Calculated properties

compound; space group; functional; E_f [eV per atom]
Pd₃Cu₃In₂; Pmm2; DFT-PBEsol; -0.3
ordered Sn₂.₅Ge₀.₅N₄; Pm; PET-OMAD-S (machine-learned potential); 0.2